First-principles data

| Compound | Symmetry | Functional | Remark | Largest atomic moment [μB] | Magnetisation [T] | Lead of parallel spins over the best other order [meV per magnetic atom] |
|---|---|---|---|---|---|---|
| InCo₅Ca₂₄O₃₆ | P3̄ | r2SCAN+U | the magnetic order is undecided | 1.73 | 0.06 | 0.0 |
| orthorhombic perovskite barium plutonate | - | r2SCAN | the magnetic order is undecided | 3.56 | 0.55 | 0.0 |